First-principles data

| Crystal | Space group | Case | Functional | Result | lab value |
|---|---|---|---|---|---|
| ScTc3C | Pm-3m | - | r²SCAN+rVV10 | magnetization M 0.5 μB/atom | - |
| BaMg$_{4}$Cd$_{4}$ | I4/mmm | - | r²SCAN+rVV10 | magnetization M 0.0 μB/atom | - |
| rutile SnO2 | P42/mnm | - | r²SCAN+rVV10 with independent particles and HSE06's gap, at long wavelengths | zero-frequency birefringence at the independent-particle level 0.079; independent-particle refractive index in the long-wavelength limit 1.93 | size of the birefringence = 0.097 (cassiterite (rutile), at 589 nm), refractive index = 2 (at 589 nm) |
| rutile-type ZrO$_{2}$ | - | - | r²SCAN, averaged at 300 K | ⟨m$_{h}$*⟩ 1.95 mₑ | - |
| potassium gold niobium oxide K2AuNbO4 | No. 38 | - | hybrid DFT (HSE06) | calculated band gap 2.8 eV | - |
| CsLiMgAs | P$\bar{3}$m1 | - | DFT (r2SCAN) | highest zone-centre vibrational wavenumber excluding the longitudinal-optical (LO) shift 397 cm⁻¹; lowest optical phonon frequency 22 cm⁻¹; vibrational frequency of cesium moving in phase with its own copies 35 cm⁻¹ | - |
| LaPt | Cmcm | - | DFT (r2SCAN) | ρ(300 K) for 8 nm × 8 nm wire from r2SCAN 22.2 μΩ-cm | - |
| YScCl$_{3}$ | C2/m | - | r²SCAN+rVV10 | crystallographic density D$_{x}$ 3.29 g/cm³; E$_{compound}$ − E$_{competing}$ phases -5 meV/atom; crystal binding energy relative to isolated atoms 4.66 eV per atom | - |
| CuNi2O4 | P2/m | - | DFT (r2SCAN) | crystallographic density D$_{x}$ 5.77 g/cm³; crystal binding energy relative to isolated atoms 4.46 eV per atom | - |
| BaEu$_{2}$SiO$_{5}$ | I4/mcm | - | r²SCAN, at 300 K with vibrations | r2SCAN volume at 300 K including vibrational effects 14.90 Å³/atom | - |
| AgCrGeS$_{4}$ | P2/m | transition: Néel | r²SCAN fit to orders, Monte Carlo | Néel temperature T$_{N}$ from a fit to the energies of magnetic orderings 70 K | - |
| LiBi$_{2}$O$_{5}$ | C2/c | - | r²SCAN, from the optical spectrum | intraband plasma frequency 2.09 eV | - |
| TiFeCo$_{2}$ | Fm$\bar{3}$m | - | r²SCAN, from the Fermi surface | average unscreened plasma frequency 4.52 eV | - |
| ordered InGe$_{0.5}$Si$_{0.5}$O$_{3}$ | P$\bar{3}$1c | - | a calculation of effective masses (r²SCAN on HSE06's structure, without spin-orbit coupling) | averaged hole mass from the r2SCAN meta-GGA 0.65 mₑ; electron DOS mass 0.32 mₑ; electron effective mass in the lightest direction 0.23 mₑ; maximum directional electron effective mass 0.39 mₑ; energy separation to the next conduction band at the CBM 1.67 eV; m*$_{DOS}$,h 1.17 mₑ | - |
| NaSbB6O12 | P-3 | - | r²SCAN+rVV10 | lowest zone-center optical phonon frequency 85 cm⁻¹; max. Gamma-point phonon frequency (incl. LO/TO splitting) 1524 cm⁻¹ | - |
| ordered CuTe$_{0.75}$Se$_{0.25}$ | Pmm2 | - | r²SCAN+rVV10 | heat of formation -0.1 eV per atom | - |